{"compound": "hydroxylated (-111) face of monoclinic-phase HfO2 with singly coordinated OH at 2.3 nm⁻² and bridging OH at 2.3 nm⁻²", "system": "band of the skeletal bend at W bonded to five F and two O (mixed with the Hf-F stretch of F bonded to Hf and W; the highest in wavenumber of 3 such; one mode per cell) at the reacting site after the step O-H* + WF6 → O-WF5* + HF, cell area 1.3 nm²", "method": "DFT-PBEsol", "remark": "not checked against measurements; the product may have lower forms; rough, from few k-points", "IR intensity per cell summed over both in-plane directions [km/mol]": 25}
{"compound": "(2×2)-O_hcp/Ru(0001) at θ_O = 0.25", "system": "surface Ru atom (bonded to H and 9 Ru; 1.2 Å below the adsorbate-free surface's top heavy atom; one of 2 alike) beside intact adsorbed 3-hexyne, adsorbed at a surface density of 0.99 × 10¹⁴ per cm²", "method": "RPBE ΔSCF on r2SCAN+rVV10 geometries", "remark": "its lab check passed, but had no case like this", "binding energy E_b of the ruthenium 3d5/2 level with respect to the Fermi energy after calibration to one experimental line [eV]": 279.56, "ΔE_B(Ru 3d5/2) relative to the substrate line [eV]": -0.44}
{"compound": "silicon oxycarbide (amorphous, 9 at% C, 0 at% H, model formula Si42C10O64)", "system": "reaction Si-O + H2 → Si-H + H-O of one molecule with one Si-O bond, at one 1.68 Å bond selected for a low product energy, attacked Si coordinated by 3 O and 1 C, leaving O by 2 Si, Si–O–Si angle 125°", "method": "rev-vdW-DF2 on r2SCAN+rVV10 geometries", "remark": "barely checked against measurements; the glass is a bond-switching model; probably about 0.2 eV too low, to judge by coupled cluster on molecules", "saddle-point energy (isolated molecule + pristine glass taken as zero) [eV]": 1.49, "E_TS − E(lowest state of the molecule beside the bond) [eV]": 1.63}
{"compound": "InGaZnO4 in the amorphous phase", "system": "Zn atom (bonded to 3 O; 3.54 Å from the defect) at an O vacancy (charge 0; the missing O was bonded to 2 Ga and 1 Zn; nearest metals Ga at 1.3 Å, Zn at 1.9 Å, Ga at 2.5 Å, Ga at 3.1 Å and Zn at 3.4 Å)", "method": "LAK on r2SCAN geometries", "remark": "such values missed their lab check; a learned potential made the glass", "C_Q(⁶⁷Zn) [MHz]": 53.2}
{"compound": "beta-gallium(III) oxide", "system": "Zn(Ga), charge +1, spin 1, on the Ga site with 4 O at a mean 1.84 Å, about Cs symmetry, nucleus: Zn with 4 O at 1.85 to 2.01 Å, part of the defect, 2.01 Å from the atom with the most spin", "method": "DD-PBE0 on HSE06 geometries", "⁶⁷Zn quadrupolar coupling constant C_Q [MHz]": -33.1, "Voronoi spin population of the atom [electrons]": 0.005}
{"compound": "dissociation of adsorbed Hf(N(CH3)2)2 into adsorbed Hf(N(CH3)2) and N(CH3)2 on Hf/N-terminated HfN(100)", "method": "RPBE//rev-vdW-DF2", "remark": "the program warned about an electronic state", "E_TS − E_IS, with the adsorbed reactant as initial state [eV]": 1.49}
{"compound": "F⁻ formation from gaseous IrHF by electron-induced ion-pair dissociation, leaving IrH⁺", "method": "CCSD(T)//ωB97X-D3(BJ)", "remark": "not checked against measurements; a ground state's spin is unsure", "thermochemical reaction threshold ΔE(0 K) [eV]": 9.30}
{"compound": "the gas-phase reaction WF5(OSiMe3) → WF5 + OSiMe3", "method": "r2SCAN-D4//PBE0-D3(BJ)", "remark": "not checked against measurements", "bond dissociation enthalpy at 298 K [kJ mol⁻¹]": 466.3}